Computed values

At the r2SCAN+D3(BJ) level, Al6MoO12 [R-3, rhombohedral] (remark: doubtful) shows an electron effective mass of 6.68 m_e. According to PBEsol, GaNbO4 [C2/m] (+4.5% biaxial strain in the (001) plane) has a calculated Eg^dir of 3.569 eV.